At the PBEsol ΔSCF on r2SCAN+rVV10 geometries level, a surface Rh atom (bonded to 9 Rh, and to C and Co of the adsorbate; 0.2 Å above the adsorbate-free surface's top heavy atom; one of 2 alike) beside intact adsorbed CoCp2 on clean Rh(111) (at a coverage of 1.01/nm²) (remark: its lab check passed, but had no case like this; partly dissociated, with a bond stretched by over 18%; includes a rearrangement of the slab) shows a BE(Rh 3d5/2) relative to the Fermi edge with single-line experimental calibration of 307.03 eV and a rhodium 3d5/2 core-electron binding energy shift (ΔCEBE) from the same level in the substrate of -0.19 eV.